Within r2SCAN+D3(BJ)-ATM, NaCl-type NaBr (+1.12% shear strain between [110] and [001]) is found to have a strain-induced change in total energy of 0.111 meV atom⁻¹ and a σ$_{shear}$ of 0.124 GPa. CoSi in Immm (+3.38% shear strain between [010] and [001]) was studied in GFN1-xTB (tight binding), where its strain-induced change in total energy equals 5.654 meV atom⁻¹ and its σ$_{shear}$ equals 4.263 GPa. LiScPtSi in No. 216 (-1% biaxial strain in the (001) plane) was studied in SevenNet-l3i5 (machine-learned potential), where its strain-induced change in total energy equals -0.126 meV atom⁻¹ and its mean in-plane stress (negative in compression) equals 0.179 GPa. RbLaIn$_2$Cl$_6$ in No. 146 (-0.8% biaxial strain in the (10-10) plane) was studied in r²SCAN, where its strain-induced change in total energy equals 0.037 meV atom⁻¹ and its mean in-plane stress (negative in compression) equals -0.026 GPa. Within GGA-PBEsol, rhombohedral BaBiO3 in R-3 (+2.25% biaxial strain in the (11-20) plane, other dimensions held) (remark: doubtful: the cells may differ in a second way, such as a distortion that only some of them made, so their differences needn't come from the stated change) is found to have a strain-induced change in total energy of 10.38 meV atom⁻¹. CoAuBi3 in P21/m (+2% biaxial strain in the (001) plane, other dimensions held) was studied in PET-OMat-S (machine-learned potential), where its strain-induced change in total energy equals 6.829 meV atom⁻¹ and its mean in-plane stress (negative in compression) equals 2.029 GPa. AgInTe$_2$ in No. 121 (-1% biaxial strain in the (110) plane) was studied in r²SCAN, where its strain-induced change in total energy equals 1.084 meV atom⁻¹ and its mean in-plane stress (negative in compression) equals -0.506 GPa. Within BEEF-vdW, CuNiGe3O8 in Cm (-2.25% biaxial strain in the (100) plane, other dimensions held) (remark: doubtful) is found to have a strain-induced change in total energy of 29.81 meV atom⁻¹ and a mean in-plane stress (negative in compression) of -10.13 GPa. Within GGA-PBEsol, ZnGeP$_2$ in No. 115 (+3% biaxial strain in the (001) plane) is found to have a strain-induced change in total energy of 12.92 meV atom⁻¹ and a mean in-plane stress (negative in compression) of 3.538 GPa. Within r²SCAN, zinc-blende CdS (-1.5% uniaxial strain along [111]) is found to have a strain-induced change in total energy of 1.336 meV atom⁻¹ and a uniaxial stress (+ tensile, − compressive) of -0.990 GPa. LiHg$_2$BSe$_4$ in No. 82 (+3% biaxial strain in the (001) plane) was studied in GGA-PBEsol, where its strain-induced change in total energy equals 7.438 meV atom⁻¹ and its mean in-plane stress (negative in compression) equals 1.686 GPa. Within PET-OMat-S+D3(BJ) (machine-learned potential), MgZn$_2$O$_3$ in No. 156 (+4.5% biaxial strain in the (0001) plane) is found to have a strain-induced change in total energy of 35.66 meV atom⁻¹ and a mean in-plane stress (negative in compression) of 10.12 GPa. Within GGA-PBEsol, BaSr2Tl3S3Cl3 in Cm (+2% biaxial strain in the (001) plane) is found to have a strain-induced change in total energy of 3.617 meV atom⁻¹ and a mean in-plane stress (negative in compression) of 0.928 GPa. rock-salt CaO in Fm-3m (-1.6% uniaxial strain along [110]) was studied in DFT-LDA, where its strain-induced change in total energy equals 2.212 meV atom⁻¹ and its uniaxial stress (+ tensile, − compressive) equals -3.409 GPa. brookite TiO2 in Pbca (+1.6% uniaxial strain along [001]) was studied in r²SCAN, where its strain-induced change in total energy equals 1.809 meV atom⁻¹ and its uniaxial stress (+ tensile, − compressive) equals 3.436 GPa. LiCd$_2$GaS$_4$ in No. 121 (-3% biaxial strain in the (001) plane) was studied in PET-OMat-S (machine-learned potential), where its strain-induced change in total energy equals 6.805 meV atom⁻¹ and its mean in-plane stress (negative in compression) equals -1.604 GPa. GeSi$_6$C in No. 160 (+2.4% uniaxial strain along [1-100], other dimensions held) was studied in HSE, where its strain-induced change in total energy equals 6.084 meV atom⁻¹ and its uniaxial stress (+ tensile, − compressive) equals 4.436 GPa. ThOsH$_6$ in No. 166 (+3% biaxial strain in the (10-10) plane) was studied in GGA-PBEsol, where its strain-induced change in total energy equals 9.375 meV atom⁻¹ and its mean in-plane stress (negative in compression) equals 5.724 GPa. monoclinic Ga$_2$Se$_3$ (+1.5% biaxial strain in the (010) plane) was studied in GGA-PBEsol, where its strain-induced change in total energy equals 2.769 meV atom⁻¹ and its mean in-plane stress (negative in compression) equals 1.187 GPa. Within r²SCAN, PbSnSSe in No. 10 (+1.6% biaxial strain in the (010) plane, other dimensions held) is found to have a strain-induced change in total energy of 4.979 meV atom⁻¹ and a mean in-plane stress (negative in compression) of 1.827 GPa. RbTaF$_6$ in No. 225 (+2% uniaxial strain along [001]) was studied in r²SCAN, where its strain-induced change in total energy equals 1.016 meV atom⁻¹ and its uniaxial stress (+ tensile, − compressive) equals 0.574 GPa. MgCdSe2 in P-4m2 (+1.5% biaxial strain in the (100) plane, other dimensions held) was studied in PET-OMat-S (machine-learned potential), where its strain-induced change in total energy equals 3.902 meV atom⁻¹ and its mean in-plane stress (negative in compression) equals 1.427 GPa. Within GGA-PBEsol, ordered Hf$_{0.5}$Ti$_{0.5}$O$_2$ in No. 109 (+2.4% uniaxial strain along [001]) is found to have a strain-induced change in total energy of 7.576 meV atom⁻¹ and a uniaxial stress (+ tensile, − compressive) of 8.751 GPa. Within GGA-PBEsol, ordered Cd$_{0.5}$Mg$_{0.5}$S$_{0.5}$Te$_{0.5}$ in No. 25 (-1.5% biaxial strain in the (100) plane) is found to have a strain-induced change in total energy of 2.948 meV atom⁻¹ and a mean in-plane stress (negative in compression) of -1.104 GPa. Within GGA-PBEsol, hexagonal InN (+5.4% shear strain between [1-100] and [11-20]) is found to have a strain-induced change in total energy of 7.539 meV atom⁻¹ and a σ$_{shear}$ of 2.920 GPa. Within r²SCAN, antifluorite Mg$_2$Si (-2% biaxial strain in the (111) plane) is found to have a strain-induced change in total energy of 7.893 meV atom⁻¹ and a mean in-plane stress (negative in compression) of -3.105 GPa. Within MACE-MPA-0 (machine-learned potential), KAg$_2$SbSe$_4$ in No. 121 (-0.5% biaxial strain in the (100) plane) is found to have a strain-induced change in total energy of -2.076 meV atom⁻¹ and a mean in-plane stress (negative in compression) of 0.493 GPa. Within MACE-MPA-0 (machine-learned potential), ordered Si$_{0.5}$Sn$_{0.5}$ in No. 186 (-0.5% biaxial strain in the (0001) plane) is found to have a strain-induced change in total energy of 0.511 meV atom⁻¹ and a mean in-plane stress (negative in compression) of -0.607 GPa. TlTeS in P1 (+2.25% biaxial strain in the (001) plane, other dimensions held) was studied in GGA-PBEsol, where its strain-induced change in total energy equals 3.618 meV atom⁻¹ and its mean in-plane stress (negative in compression) equals 0.840 GPa. Within r²SCAN, ordered Sc$_{0.25}$Al$_{0.75}$N in No. 156 (-2% biaxial strain in the (0001) plane) is found to have a strain-induced change in total energy of 11.51 meV atom⁻¹ and a mean in-plane stress (negative in compression) of -8.133 GPa. Within PET-MAD-S 1.6 (machine-learned potential), Al$_2$SSe$_2$ in No. 9 (-2% biaxial strain in the (010) plane) is found to have a strain-induced change in total energy of 4.877 meV atom⁻¹ and a mean in-plane stress (negative in compression) of -1.642 GPa. ordered GaP$_{0.6}$Sb$_{0.4}$ in No. 160 (+3% biaxial strain in the (11-20) plane, other dimensions held) was studied in GGA-PBEsol, where its strain-induced change in total energy equals 19.96 meV atom⁻¹ and its mean in-plane stress (negative in compression) equals 4.300 GPa.